Task: estimate the LAK on r²SCAN geometries result for an O atom (bonded to 1 In and 2 Ga; 3.73 Å from the defect) at interstitial H (charge -1; as a hydroxyl; nearest metals Zn at 2.5 Å, Zn at 2.5 Å, In at 2.6 Å, Ga at 2.7 Å and Ga at 2.9 Å) in amorphous InGaZnO4 of low density (5.53 g/cm³) (remark: such values missed their lab check; a learned potential made the glass; metals trap two of the electrons, and in HSE06 such forms are almost never as stable as charge +1).
Answer: quadrupole coupling C_Q of ¹⁷O 4.45 MHz